Computed values

Calculations on a BaTiO₃(110) (P4mm) (distorted by relaxation)/monolayer WS₂ junction with r2SCAN+rVV10 (remark: an idealized interface; this method failed its lab check) yield an inverse interface capacitance with frozen ions of 11.9 m²/F and an added equivalent oxide thickness with frozen ions of 4.1 Å.
With a dielectric-dependent hybrid + spin-orbit coupling, we obtain for KTaO3/La0.5Y0.5Sc0.5Lu0.5O3 on La0.5Y0.5Sc0.5Lu0.5O3(001) a calculated first layer's gap of 3.623 eV and a calculated second layer's gap of 6.454 eV.
Calculations on an AlSb(111)B (F4̄3m)/BaAl₂O₄(0001) (P6₃22) junction with r2SCAN+rVV10 yield a work of separation of 1.70 J/m², a shortest distance across of 1.84 Å and an interface dipole of 1.30 eV.
With r2SCAN with hybrid band edges, we obtain for a-Ga₂Mg₂O₅ in contact with GaN (remark: a learned potential made the glass; this method failed a lab check: barrier for electrons) an electron barrier of 0.453 eV.
With r2SCAN+rVV10, we obtain for an epitaxial Sr₀.₂₅Ba₀.₇₅O/Si(001) junction, with 4 added O atoms (remark: not checked against measurements) an electronic permittivity of the film along the normal of 3.88.
With r2SCAN+rVV10, we obtain for a Nb₃S₄(101̄0) (P6₃/m)/PtP₂(110) (Pa3̄) junction (remark: this method failed a lab check: work of separation) a work of separation of 1.53 J/m².
With r2SCAN with HSE06 band edges, we obtain for the Co/AlN(0001) interface (remark: this method failed its lab check) an electron barrier of 2.90 eV and a hole barrier of 2.71 eV.
With r2SCAN+rVV10 with HSE06 band edges, we obtain for the CdSe(110) (F4̄3m)/InAs(110) (F4̄3m) heterojunction (remark: this method missed its lab check) a conduction offset (film less substrate) of 0.29 eV.
With r2SCAN+rVV10, we obtain for a Ru(0001) (P6₃/mmc)/Bi₂MgO₆(101) (P4₂/mnm) junction (remark: this method failed a lab check: work of separation) a work of separation of 4.30 J/m².
With r2SCAN+rVV10, we obtain for the V(110)/Hf-terminated SrHfO₃(101) (orthorhombic perovskite type) interface a spacing of 1.54 Å.
With a dielectric-dependent hybrid + spin-orbit coupling, we obtain for the AgTaO₃/Ba₀.₅Sr₀.₅Sn₀.₇₅Ge₀.₂₅O₃ heterojunction, pseudomorphic on PrScO₃(001) a hole barrier from the first layer into the second of 0.805 eV, a calculated first layer's gap of 3.173 eV and a calculated second layer's gap of 3.183 eV.
With r2SCAN, we obtain for the interface between Ta₃Mo and a-HfO₂ (remark: a learned potential made the glass) a work function of the parted electrode of 3.997 eV and a unrelaxed work of separation of 3.109 J/m².
Calculations on a Sb(011̄5) (R3̄m)/BaSrTi₂O₆(110) (I4mm) [perovskite (100)] junction with r2SCAN+rVV10 yield a shortest distance across of 2.83 Å and an interface dipole of -0.35 eV.
With r2SCAN, we obtain for the SrVO₃/CdSe(0001) interface an interface energy of 0.55 J/m².
Calculations on Cmcm ScSi(111) on P-1 In4Sn3O12(01-1) with r2SCAN+rVV10 with HSE06 band edges (remark: this method failed a lab check: a barrier's change between two metals on one substrate) yield an electron barrier of -0.78 eV and a hole barrier of 3.56 eV.
Calculations on the Nb₃Ga/ZnS(110) interface with r2SCAN yield an interface energy of 0.45 J/m².
Calculations on the Ge/Al₀.₅₆₂₅Ga₀.₄₃₇₅As₀.₆₈₇₅P₀.₁₂₅Sb₀.₁₈₇₅ heterojunction, pseudomorphic on Ge(110) with HSE06 + spin-orbit coupling (remark: this method failed a lab check: barrier for electrons) yield an electron barrier from the first layer into the second of 0.122 eV.
With r2SCAN with HSE06 band edges, we obtain for the TaGe₂/GaP(110) interface (remark: this method failed a lab check: a barrier's change between two contacts on one III–V crystal; this method failed a lab check: a barrier's change between two nitrides or other such compounds on Si or Ge) an electron barrier of 0.98 eV and a hole barrier of 1.25 eV.
Calculations on a Si₂N₂O(110) (Cmc2₁)/WSi₂(001) (I4/mmm) junction with r2SCAN+rVV10 (remark: an idealized interface; this method failed its lab check) yield an inverse interface capacitance with relaxed ions of -0.3 m²/F and an added equivalent oxide thickness with relaxed ions of -0.1 Å.
Calculations on a GeS(001) (Pnma)/GaF₃(011̄2) (R3̄c) junction with r2SCAN+rVV10 yield a work of separation of 0.30 J/m², a shortest distance across of 2.45 Å and an interface dipole of -1.62 eV.
With r2SCAN+rVV10, we obtain for the W(110)/SrF₂(110) (fluorite type) interface (remark: this method failed a lab check: a work of adhesion's change between two substrates) a work of separation of 0.58 J/m², a work of adhesion (at most twice the metal's surface energy) of 0.58 J/m² and a contact angle of 148 degrees.
Calculations on the Au(111)/Sn-terminated SrSnO₃(010) (orthorhombic perovskite type) interface with r2SCAN+rVV10 with HSE06 band edges yield an electron barrier of 1.64 eV.
With r2SCAN+rVV10, we obtain for a RbDyS₂(101̄1) (R3̄m)/In₄Se₃(100) (Pnnm) junction a work of separation of 0.64 J/m², a shortest distance across of 2.53 Å and an interface dipole of -1.94 eV.
With r2SCAN+rVV10, we obtain for monolayer α-In2Se3 (tetrahedral In down) on Ti3C2Cl2 a unrelaxed work of separation of 0.233 J/m², a spacing of 3.425 Å, a work function of the contact of 4.272 eV and a change of vacuum level on adding the sheet of 1.437 eV.
Calculations on a TaNi₂(110) (I4/mmm)/Ta(110) (Im3̄m) junction with r2SCAN+rVV10 yield a work of separation of 4.89 J/m², a shortest distance across of 2.58 Å and a contact potential of -0.11 eV.
Calculations on the Ag₃Sb/SiGe(110) interface with r2SCAN with HSE06 band edges (remark: this method failed its lab check) yield an electron barrier of 0.85 eV and a hole barrier of 0.19 eV.
With r2SCAN+rVV10, we obtain for a Pd(100) (Fm3̄m)/AgLaOS(102) (P4/nmm) junction a shortest distance across of 2.07 Å and an interface dipole of 1.00 eV.
With r2SCAN+rVV10 with HSE06 band edges, we obtain for the CuInO₂(112̄0) (R3̄m)/Bi₂MgO₆(110) (P4₂/mnm) heterojunction a valence offset (film less substrate) of 0.77 eV and a conduction offset (film less substrate) of 1.39 eV.
Calculations on Pt in place of Ni at the interface of NiSi2(001) on Si(001) (1.69×10¹⁴ per cm²) with r2SCAN (remark: an idealized interface; this method failed its lab check) yield an energy relative to the main interface site (in place of Si, in the interior of Si) of 1.35 eV, an energy relative to the main interface site (in place of Ni, in the first atomic layer of NiSi2) of 0.00 eV, an energy relative to the main interface site (in place of Ni, in the third atomic layer of NiSi2) of 0.03 eV, an energy relative to the main interface site (in place of Ni, in the interior of NiSi2) of 0.13 eV and an energy relative to the main interface site (in place of Si, in the interior of NiSi2) of 0.28 eV.
With r2SCAN+rVV10, we obtain for P4mm BaTiO3(100) on F-43m BN(100) a work of separation of 2.88 J/m² and a shortest distance across of 1.37 Å.
With r2SCAN+rVV10, we obtain for a LaMg(111) (Pm3̄m)/Ta₅Si₃(101) (I4/mcm) junction a work of separation of 2.98 J/m², a shortest distance across of 2.62 Å and a contact potential of -1.67 eV.
With r2SCAN+rVV10, we obtain for a V(110) (Im3̄m)/CuPN₂(110) (I4̄2d) junction a shortest distance across of 1.99 Å and an interface dipole of 0.29 eV.